DFT results

Within LAK ΔSCF on r2SCAN geometries, a Ga atom (with a share of the trapped electrons; neighbours O at 1.88, 1.88 and 1.97 Å; nearest metal Zn at 2.51 Å; 1.41 Å from the defect) at an O vacancy (charge 0; the missing O was bonded to 2 Ga and 1 Zn; nearest metals Ga at 1.4 Å, Zn at 1.4 Å, Ga at 2.1 Å, Zn at 3.5 Å and Zn at 3.6 Å) in a-InGaZnO4 obtained at a quenching rate of 3 K ps⁻¹ (remark: not checked against measurements; a learned potential made the glass) is found to have a core-level Ga 2p binding-energy shift (relative to its element's mean in the defect-free film) of -0.93 eV.